DFT results

Within scalar-relativistic MP2, a single gas-phase pair of neutral Tc and Cd atoms (ΔE = E_pair − ΣE_atom, lowest electronic state identified) (remark: not checked against measurements) is found to have an interaction energy at a separation of 0.4 Å of 5644.1 eV, an interaction energy at a separation of 0.45 Å of 4025.2 eV, an interaction energy at a separation of 0.5 Å of 2974.1 eV, an interaction energy at a separation of 0.6 Å of 1705.2 eV, an interaction energy at a separation of 0.7 Å of 992.6 eV and an interaction energy at a separation of 0.8 Å of 578.1 eV.
Within scalar-relativistic r2SCAN, a single gas-phase pair of neutral Ar and Ca atoms (ΔE = E_pair − ΣE_atom, lowest electronic state identified) (remark: not checked against measurements) is found to have an interaction energy at a separation of 3 Å of 0.235 eV, an interaction energy at a separation of 3.25 Å of 0.158 eV, an interaction energy at a separation of 3.5 Å of 0.104 eV, an interaction energy at a separation of 3.75 Å of 0.064 eV and an interaction energy at a separation of 4 Å of 0.036 eV.
Within scalar-relativistic LDA, a single gas-phase pair of neutral O and Au atoms (ΔE = E_pair − ΣE_atom, lowest electronic state identified) (remark: not checked against measurements) is found to have an interaction energy at a separation of 0.2 Å of 9857.9 eV, an interaction energy at a separation of 0.25 Å of 6095.0 eV, an interaction energy at a separation of 0.3 Å of 3942.2 eV, an interaction energy at a separation of 0.35 Å of 2637.6 eV, an interaction energy at a separation of 0.4 Å of 1833.1 eV and an interaction energy at a separation of 0.45 Å of 1313.3 eV.
a single gas-phase pair of neutral He and Zr atoms (ΔE = E_pair − ΣE_atom, lowest electronic state identified) was studied in scalar-relativistic CCSD(T) (remark: not checked against measurements), where its interaction energy at a separation of 0.3 Å equals 726.3 eV, its interaction energy at a separation of 0.35 Å equals 524.2 eV, its interaction energy at a separation of 0.4 Å equals 384.6 eV, its interaction energy at a separation of 0.45 Å equals 284.9 eV, its interaction energy at a separation of 0.5 Å equals 212.9 eV and its interaction energy at a separation of 0.6 Å equals 123.4 eV.
a single gas-phase pair of neutral Na and Sc atoms (ΔE = E_pair − ΣE_atom, lowest electronic state identified) was studied in scalar-relativistic CCSD(T) (remark: not checked against measurements), where its interaction energy at a separation of 0.125 Å equals 11457.4 eV, its interaction energy at a separation of 0.15 Å equals 8354.4 eV, its interaction energy at a separation of 0.2 Å equals 4812.3 eV, its interaction energy at a separation of 0.25 Å equals 3009.4 eV, its interaction energy at a separation of 0.3 Å equals 2023.3 eV and its interaction energy at a separation of 0.35 Å equals 1444.2 eV.
Within scalar-relativistic PBE0, a single gas-phase pair of neutral H and Ti atoms (ΔE = E_pair − ΣE_atom, lowest electronic state identified) (remark: not checked against measurements) is found to have an interaction energy at a separation of 0.6 Å of 38.50 eV, an interaction energy at a separation of 0.7 Å of 22.77 eV, an interaction energy at a separation of 0.8 Å of 13.80 eV, an interaction energy at a separation of 0.9 Å of 8.298 eV, an interaction energy at a separation of 1 Å of 4.698 eV and an interaction energy at a separation of 1.1 Å of 2.184 eV.
an isolated pair of neutral Ba and Bi atoms (lowest electronic state found, relative to the separate atoms) was studied in scalar-relativistic CCSD(T) (remark: not checked against measurements), where its interaction energy at a separation of 1 Å equals 408.4 eV and its interaction energy at a separation of 1.1 Å equals 269.7 eV.
Within scalar-relativistic LDA, a single gas-phase pair of neutral Rb and Cs atoms (ΔE = E_pair − ΣE_atom, lowest electronic state identified) (remark: not checked against measurements) is found to have an interaction energy at a separation of 1.4 Å of 68.51 eV, an interaction energy at a separation of 1.5 Å of 50.19 eV, an interaction energy at a separation of 1.6 Å of 36.25 eV, an interaction energy at a separation of 1.8 Å of 19.18 eV, an interaction energy at a separation of 2 Å of 10.17 eV and an interaction energy at a separation of 2.2 Å of 5.344 eV.
Within scalar-relativistic r2SCAN, an isolated pair of neutral Be and F atoms (lowest electronic state found, relative to the separate atoms) (remark: not checked against measurements) is found to have an interaction energy at a separation of 0.6 Å of 69.17 eV, an interaction energy at a separation of 0.7 Å of 35.59 eV, an interaction energy at a separation of 0.8 Å of 16.06 eV, an interaction energy at a separation of 0.9 Å of 5.070 eV, an interaction energy at a separation of 1 Å of -0.962 eV and an interaction energy at a separation of 1.1 Å of -4.137 eV.
a single gas-phase pair of neutral Ar and Ni atoms (ΔE = E_pair − ΣE_atom, lowest electronic state identified) was studied in scalar-relativistic ωB97M-V (remark: not checked against measurements), where its interaction energy at a separation of 0.2 Å equals 9517.9 eV, its interaction energy at a separation of 0.25 Å equals 5930.4 eV, its interaction energy at a separation of 0.3 Å equals 3831.6 eV, its interaction energy at a separation of 0.35 Å equals 2565.8 eV, its interaction energy at a separation of 0.4 Å equals 1789.6 eV and its interaction energy at a separation of 0.45 Å equals 1298.1 eV.
a single gas-phase pair of neutral F and V atoms (ΔE = E_pair − ΣE_atom, lowest electronic state identified) was studied in scalar-relativistic Hartree-Fock (remark: not checked against measurements), where its interaction energy at a separation of 0.9 Å equals 49.08 eV, its interaction energy at a separation of 1 Å equals 30.36 eV, its interaction energy at a separation of 1.1 Å equals 17.95 eV, its interaction energy at a separation of 1.2 Å equals 9.698 eV, its interaction energy at a separation of 1.3 Å equals 4.298 eV and its interaction energy at a separation of 1.4 Å equals 0.535 eV.
a single gas-phase pair of neutral Ar and As atoms (ΔE = E_pair − ΣE_atom, lowest electronic state identified) was studied in scalar-relativistic CCSD(T) (remark: not checked against measurements), where its interaction energy at a separation of 0.9 Å equals 162.7 eV, its interaction energy at a separation of 1 Å equals 109.9 eV, its interaction energy at a separation of 1.1 Å equals 73.90 eV, its interaction energy at a separation of 1.2 Å equals 49.46 eV, its interaction energy at a separation of 1.3 Å equals 33.14 eV and its interaction energy at a separation of 1.4 Å equals 22.36 eV.
Within scalar-relativistic r2SCAN, an isolated pair of neutral He and Os atoms (lowest electronic state found, relative to the separate atoms) (remark: not checked against measurements; lacks spin-orbit coupling, which matters here) is found to have an interaction energy at a separation of 1.2 Å of 6.355 eV, an interaction energy at a separation of 1.3 Å of 4.030 eV, an interaction energy at a separation of 1.4 Å of 2.701 eV, an interaction energy at a separation of 1.5 Å of 2.003 eV, an interaction energy at a separation of 1.6 Å of 1.653 eV and an interaction energy at a separation of 1.8 Å of 0.977 eV.
Within scalar-relativistic r2SCAN, an isolated pair of neutral Ar and Ba atoms (lowest electronic state found, relative to the separate atoms) (remark: not checked against measurements) is found to have an interaction energy at a separation of 2 Å of 6.600 eV, an interaction energy at a separation of 2.2 Å of 3.348 eV, an interaction energy at a separation of 2.4 Å of 1.674 eV, an interaction energy at a separation of 2.6 Å of 0.843 eV, an interaction energy at a separation of 2.8 Å of 0.447 eV and an interaction energy at a separation of 3 Å of 0.265 eV.
Within scalar-relativistic LDA, an isolated pair of neutral Ru and Tl atoms (lowest electronic state found, relative to the separate atoms) (remark: not checked against measurements; lacks spin-orbit coupling, which matters here) is found to have an interaction energy at a separation of 1.8 Å of 6.425 eV, an interaction energy at a separation of 2 Å of 0.519 eV, an interaction energy at a separation of 2.2 Å of -1.826 eV and an interaction energy at a separation of 2.4 Å of -2.681 eV.
an isolated pair of neutral Ca and Sr atoms (lowest electronic state found, relative to the separate atoms) was studied in scalar-relativistic r2SCAN (remark: not checked against measurements), where its interaction energy at a separation of 0.6 Å equals 793.9 eV, its interaction energy at a separation of 0.7 Å equals 498.6 eV, its interaction energy at a separation of 0.8 Å equals 322.9 eV, its interaction energy at a separation of 0.9 Å equals 211.5 eV, its interaction energy at a separation of 1 Å equals 140.7 eV and its interaction energy at a separation of 1.1 Å equals 96.62 eV.